| crystal | space group | system | functional | result |
|---|---|---|---|---|
| beta-MoSi2 | P6222 | (10-10) in-plane biaxial strain of +1.6%, no out-of-plane cell relaxation | DFT (r2SCAN) | elastic strain energy 11.40 meV atom⁻¹; average in-plane stress (tensile positive) 8.431 GPa |
| Cs2Hg2Br2I3Cl | Pm | +1.6% uniaxial strain along [001] | DFT (PBEsol) | elastic strain energy 0.082 meV atom⁻¹; uniaxial stress σ (positive in tension) 0.063 GPa |
| rocksalt YN | Fm-3m | uniaxial strain ε = +1.5% along [001] | TM | elastic strain energy 2.854 meV atom⁻¹; uniaxial stress σ (positive in tension) 4.269 GPa |
| SnHgCu2Te4 | I-42m | ε_biax = -1.5% in the (100) plane | optPBE-vdW | elastic strain energy 2.169 meV atom⁻¹; average in-plane stress (tensile positive) -0.712 GPa |
| CV2 | P-3m1 | -1% biaxial strain in the (11-20) plane | GFN1-xTB (tight binding) | elastic strain energy -0.321 meV atom⁻¹; average in-plane stress (tensile positive) -2.442 GPa |
| GaAl5N5As | P1 | (001) in-plane biaxial strain of +2.4%, no out-of-plane cell relaxation | PET-MAD-S 1.6 (machine-learned potential) | elastic strain energy 17.31 meV atom⁻¹; average in-plane stress (tensile positive) 9.060 GPa |
| SnCdAsSb | Cc | uniaxial strain ε = -1% along [001] | DFT (r2SCAN) | elastic strain energy 0.646 meV atom⁻¹; uniaxial stress σ (positive in tension) -0.615 GPa |
| ordered Cd0.25Hg0.5Zn0.25Te | I-4 | (001) in-plane biaxial strain of +1.6%, no out-of-plane cell relaxation | SevenNet-l3i5 (machine-learned potential) | elastic strain energy 4.115 meV atom⁻¹; average in-plane stress (tensile positive) 1.145 GPa |